Q: What does BEEF-vdW on rev-vdW-DF2 geometries give for an ordered monolayer of the alcohol C12H26O (R-OH → RO* + H*, R = dodecyl, H* on a surface anion) on pristine m-HfO$_{2}$(-111) (remark: not checked against measurements; a small difference, which magnifies errors; at one density or more, protons moved, so the layer isn't quite the equation's product)?
A: The grafting energy per additional molecule between grafting densities of 2.29 and 4.58 nm⁻² (negative = favourable) is -1.2 eV.

Q: What does r²SCAN+rVV10 give for a single Ta adatom on TiN(111), with a full layer of NH in the places of the next N (remark: this method missed its lab check on metal adatoms; the adatom is metastable, as it's lower once it enters or rearranges the surface; it has partly or wholly broken a bond of the surface; an idealized termination)?
A: The adatom adsorption energy E$_{ads}$ (gas-phase atom as zero, negative if bound) is -7.537 eV.

Q: What does r²SCAN+rVV10 give for polar Pca2₁ ZrO$_{2}$ containing Nd on 6.25% of cation sites together with compensating O-site vacancies on 1.56% of O sites ((001) film at +2% biaxial strain, one quasi-random Zr30Nd2O63 cell)?
A: The cell volume normalized per cation site is 35.44 Å³, the mean polar displacement of the anions from their fluorite sites is 0.247 Å and the average in-plane stress (positive = tensile, negative = compressive) is 7.4 GPa.

Task: estimate the DD-RSH-CAM result for interstitial Pd in wurtzite ZnO (remark: a lower state may be missing; less sure for a partly filled d or f shell; a charge may not be stable; the host's gap may be too wide; this method missed its lab check).
Answer: transition level ε(3+/4+) measured from the VBM 0.28 eV and transition level ε(3+/4+) measured down from the CBM 3.66 eV

Task: estimate the ωB97X-D3(BJ) result for the product complex of the gas-phase ligand exchange PtCl2(CO)2 + AlH(CH3)2 → PtHCl(CO)2 + Al(CH3)2Cl (singlet).
Answer: Pt–Cl separation for the bond that undergoes scission in the reaction 3.21 Å, Pt-Cl Mayer bond order (bond broken by the reaction) 0.12, Al–H separation for the bond that undergoes scission in the reaction 3.62 Å, Al-H Mayer bond order (bond broken by the reaction) 0.00, Pt–H separation for the bond created by the reaction 1.57 Å and Mayer bond order of the Pt–H bond formed in the reaction 0.85

Q: What does r²SCAN+rVV10 give for a neutral Y atom on Al's site in H-covered AlN(0001)-2×2 with N adatoms (1.00 nm² cell)?
A: The mean length of the Y atom's bonds to the host (in the top atomic layer (a covered site)) is 2.19 Å, the mean length of the Y atom's bonds to the host (in the top atomic layer (a site that bears an adatom)) is 2.29 Å, the mean length of the Y atom's bonds to the host (in the third atomic layer) is 2.26 Å and the mean length of the Y atom's bonds to the host (in the fifth atomic layer) is 2.17 Å.

Task: estimate the harmonic transition-state theory on optB88-vdW//rev-vdW-DF2 result for the reaction Mo(acac)3* + H* → Mo(acac)2* + Hacac* on Mo(110) (Hacac: acetylacetone (enol), acac: acetylacetonate) (remark: the same calculation in rev-vdW-DF2 missed its lab check on barriers; the saddle is only one stage's, and another may be higher; a much lower path may exist; DFT didn't follow the whole path).
Answer: 200 °C forward rate constant per site at unit coverages, log10(k/s⁻¹) -8.6, 300 °C forward rate constant per site at unit coverages, log10(k/s⁻¹) -4.5, 400 °C forward rate constant per site at unit coverages, log10(k/s⁻¹) -1.7 and log10 of the site-normalized backward rate constant in s⁻¹ at unit coverages, 300 °C -0.3

Task: estimate the r²SCAN-D4//ωB97X-D3(BJ) result for the gas-phase dissociative ionization e⁻ + MoCp(CO)3 → MoCp(CO)2 + CO⁺ + 2 e⁻ (remark: not checked against measurements).
Answer: minimum energy thermochemically required for the reaction at 0 K 16.12 eV

Q: What does rev-vdW-DF2 give for SiH$_{3}$Cl* → SiH$_{2}$Cl* + H* on Ni/Si-terminated NiSi(111) (remark: the saddle is mainly another motion than the bond's breaking)?
A: The d(Si–H) at the transition state for the bond being cleaved is 1.50 Å, the abs(ν$_{imag}$) at the TS, rigid slab is 52 1/cm, the Bader charge on the adsorbate in the transition state (net) is -0.02 e and the zero-point energy contribution to the forward activation barrier is -0.01 eV.

Q: What does scalar-relativistic r²SCAN give for a free pair of neutral rubidium and bismuth atoms (lowest electronic state found, spin-unrestricted) (remark: spin-contaminated, so the true ground state's may differ)?
A: The net number of unpaired electrons at 0.4 Å is 0.00.

Task: estimate the RPBE//rev-vdW-DF2 result for atomic Cl adsorbed on Al/Ni-terminated NiAl(110) precovered with 8.5 Cl per nm² (0.94 nm² cell) (remark: the same calculation in rev-vdW-DF2 missed its lab check on clean surfaces).
Answer: E$_{ads}$ (negative if bound) -1.69 eV and change in adsorption energy relative to the clean surface (positive = weaker binding) 1.09 eV

Q: What does HSE06 on r²SCAN+rVV10 geometries give for rock salt Ga0.75Sc0.25N with compensating vacancies on 2.08% of the cation sites and compensating vacancies on 2.08% of the N sites (stress-free, one quasi-random Ga35Sc12N47 cell) (remark: this method missed its lab check)?
A: The theoretical band gap (counting any defect levels) is 2.31 eV.

Task: estimate the r²SCAN ΔSCF on r²SCAN+rVV10 geometries result for a surface Ru atom (bonded to 6 Al and 4 Ru, and to W of the adsorbate; 0.1 Å above the adsorbate-free surface's top heavy atom) beside reacted WF6 (split into F4W (on Al and Ru) and 2 × F (on Al and Ru)) on bare RuAl(110) (coverage 1.00 per nm²) (remark: its lab check passed, but had no case like this; its calibration, in a metal, may not carry over; other products may be lower).
Answer: Ru 3d5/2 core-level binding energy relative to E$_{F}$ (calibrated against one experimental peak) 279.49 eV

Q: What does ωB97M-V//ωB97X-D3(BJ) give for gaseous ZrCp(OH)2 (name: (cyclopentadienyl)dihydroxozirconium)?
A: The ΔE$_{relax}$ (cation, neutral geometry → cation geometry) is -0.10 eV.

Q: What does harmonic transition-state theory on r²SCAN+rVV10//rev-vdW-DF2 give for SiBr$_{2}$Cl_ads → SiBr$_{2}$_ads + Cl_ads on silicon-terminated tetragonal WSi$_{2}$(112) (remark: the same calculation in rev-vdW-DF2 missed its lab check on barriers)?
A: The log10(k$_{1}$/s⁻¹), forward step, T = 200 °C is 10.0, the log10(k$_{1}$/s⁻¹), forward step, T = 300 °C is 10.5, the log10(k$_{1}$/s⁻¹), forward step, T = 400 °C is 10.8 and the log10 of the site-normalized backward rate constant in s⁻¹ at unit coverages, 300 °C is 5.7.

Task: estimate the PBE0-D3(BJ)/SMD//B3LYP-D4 result for the Si-O hydrolysis step in acidic wet etching of SiO$_{2}$ (modeled by the SiF$_{3}$-OSi(OH)F$_{2}$ cluster) with aqueous H$_{3}$O⁺ (3 further explicit waters, etchant at 1 mol/L, an alternative to the lowest path found, associative path) (remark: this method missed its lab check; probably too high, as the hydronium must stay beside the bond).
Answer: overall free-energy barrier ΔG‡ (25 °C, largest climb from the reactants or any earlier minimum) 71.9 kJ/mol

Q: What does harmonic transition-state theory on optB88-vdW//rev-vdW-DF2 give for surface decomposition of CHOH* to COH* + H* on the Si termination of TaSi$_{2}$(10-12) (remark: the same calculation in rev-vdW-DF2 missed its lab check on barriers; the surface itself rearranges)?
A: The log10(k$_{1}$/s⁻¹), forward step, T = 200 °C is 7.2, the log10(k$_{1}$/s⁻¹), forward step, T = 300 °C is 8.3, the log10(k$_{1}$/s⁻¹), forward step, T = 400 °C is 9.1 and the log10 of the site-normalized backward rate constant in s⁻¹ at unit coverages, 300 °C is 7.4.

Task: estimate the ωB97M-V without VV10//ωB97X-D3(BJ) result for gaseous CoF(CO) (name: carbonylfluorocobalt).
Answer: total dipole moment 3.35 D

Q: What does HSE06 give for interstitial Mo in Si-I (charge +1, spin 1/2, about C3v symmetry, nucleus: Mo with 10 Si at 2.43 to 2.80 Å, part of the defect and with the most spin) (remark: transition-metal guests' couplings missed their lab check; sensitive to the k-mesh; rough, as it's sensitive to the k-mesh; the orbital term is left out, and may be large)?
A: The isotropic ⁹⁵Mo hyperfine coupling a is 37.7 MHz and the axial ⁹⁵Mo hyperfine coupling b (A∥ = a + 2b) is -10.9 MHz.

Q: What does HSE06-D3(BJ)//r²SCAN+rVV10 give for the reaction O-[C3H9Si]* + GaMe3 → O-GaMe2* + [C3H9Si]Me (GaMe3 = trimethylgallium) at a full inhibitor layer of (dimethylamino)trimethylsilane (bound by SiMe3(NMe2) + H* → SiC3H9* + C2H7N; 2.7 per nm²), less one molecule per cell, on amorphous Al2O3 with 7.2 OH per nm² (1.11 nm² cell) (remark: not checked against measurements; an unconfirmed saddle; one patch of a glass that a learned potential made; the slab has a lower form)?
A: The TS energy relative to separated reactants is 0.99 eV and the activation energy from the adsorbed state is 2.30 eV.

Task: estimate the optB86b-vdW result for a parallel bilayer of HfS2 on GaS midway between AbbA BcA and AbbA CaB stacking (sites lettered from the bottom, anions in capitals, strained to a common lattice) (remark: not checked against measurements).
Answer: electrostatic potential offset between vacuum plateaus (top minus bottom) -27.1 mV

Task: estimate the r²SCAN+rVV10 result for the short-circuited ZrN(111)/wz-GaN(0001)/ZrN(111) heterostructure with each electrode terminated by its N plane (8 cation planes thick, rock-salt ZrN strained to fit the film, abrupt single-domain model, planes counted from the interface that the polarization points away from) (remark: not checked against measurements).
Answer: layer-projected DOS at the Fermi energy, cation layer 7 0.0023 per eV per cation and layer-projected DOS at the Fermi energy, cation layer 8 0.018 per eV per cation

Task: estimate the ωB97M-V/SMD//B3LYP-D4 with no outer waters result for the aqueous [Cu(NH$_{3}$)$_{2}$(H$_{2}$O)$_{4}$]²⁺ ion (octahedral, doublet).
Answer: orbital energy of the HOMO -10.718 eV, LUMO energy (may be a diffuse state) -0.695 eV, continuum-model energy of solvation -882.1 kJ/mol and molecular dipole moment referenced to the center of mass 5.89 D

Q: What does r²SCAN+rVV10 give for the band of the Si-O stretch of OH bonded to Hf and Si (mixed with the motion of the slab's own bonds; one mode per cell) at the reacting site after the step Hf-O-H* + ZrCl4 → Hf-O-ZrCl3* + HCl (earlier: HfCl4 binds at O-H and loses Cl as HCl, then H2O replaces the grafted group's Cl with OH, releasing HCl (three times)) on low-cristobalite SiO$_{2}$(101) (single-silanol coverage: 4.9 nm⁻²) (1.6 nm² cell) (remark: such values missed their lab check in r2SCAN+rVV10; the product may have lower forms; less sure, as it couples to atoms that were held)?
A: The harmonic wavenumber is 818 1/cm and the harmonic frequency of the deuterated isotopologue (D replacing H) is 790 1/cm.

Task: estimate the HSE06-D3//r²SCAN+rVV10 result for atomic H adsorbed on bare 4H-SiC(11-20) (coverage 0.93 per nm²) (remark: the same calculation in r2SCAN+rVV10 missed its lab check).
Answer: adsorption energy E$_{ads}$ (negative = exothermic) -3.09 eV and E$_{ads}$ (vs. ½ H$_{2}$) -0.82 eV

Q: What does ωB97M-V//ωB97X-D3(BJ) give for the gas-phase dissociation AcOnBu → CH3CH2CH2CH2OCO + CH3 (parent molecule: butyl acetate) (remark: not checked against measurements)?
A: The bond dissociation energy D_0 is 4.04 eV.

Q: What does optB88-vdW//rev-vdW-DF2 give for SiHCl$_{3}$* dissociation to SiCl$_{3}$* + H* at the (0001) surface of cobalt (remark: not checked against measurements)?
A: The reaction energy for separately adsorbed reactants and products is -1.35 eV.

Q: What does r²SCAN-D4/SMD//B3LYP-D4 with no outer waters give for the aqueous conversion of [WO(H2PO4)2(OH)2(H2O)] (distorted octahedral, singlet, ligand bound by 2 phosphoryl O, protonated at phosphoryl O ×4) to [WO2(H2PO4)(H3PO4)(OH)(H2O)] (octahedral, singlet, ligand bound by 2 phosphoryl O, protonated at phosphoryl O ×5) (balanced by liquid water; ligand, in any protonation state: phosphate) (remark: not checked against measurements)?
A: The ΔG°(25 °C) is -0.4 kJ/mol.

Task: estimate the HSE06 ΔSCF on r²SCAN+rVV10 geometries result for a C atom (in C6H6N; bonded to N and 2 C) of the adsorbed product of the step OH* + aniline → NHPh* + H2O on monoclinic ZrO$_{2}$(-111) hydroxylated to 4.5 bridged OH groups/nm² (coverage 0.75 per nm²) (remark: its lab check passed, but had no case like this; the product may have lower forms).
Answer: binding energy E$_{b}$ of the carbon 1s level with respect to the vacuum level of the surface without adsorbates (calibrated to one measured line) 290.09 eV

Task: estimate the PBE0-D3(BJ)//ωB97X-D3(BJ) result for electron-impact production of Cl⁺ from gaseous BiCl with neutral Bi and 2 free electrons in the final state (remark: not checked against measurements).
Answer: minimum energy thermochemically required for the reaction at 0 K 16.11 eV

Q: What does ωB97X-D3(BJ) give for the reaction of TiBr$_{4}$ with SiHCl$_{3}$ to form Ti(SiCl$_{3}$)Br$_{3}$ and HBr in the gas phase?
A: The reaction entropy change ΔS at 298 K and a pressure of 1 bar is -11.0 J/(mol K) and the ΔZPVE from reactants to products is -7.8 kJ/mol.

Task: estimate the r²SCAN+rVV10 result for the reaction O-H* + O-Sn(NMe2)3* → (O)2Sn(NMe2)2* + HNMe2 (later ligand exchange; following O-H* + Sn(NMe2)4 → O-Sn(NMe2)3* + HNMe2; the grafted Sn is bonded to one O and one OH of the surface) on hydroxylated rutile SnO$_{2}$(110) at terminal and bridging OH coverages of 4.7 and 4.7 per nm² (1.29 nm² cell) (remark: not checked against measurements; sensitive to the slab's thickness).
Answer: E$_{rxn}$ to the isolated products, best site sampled 0.34 eV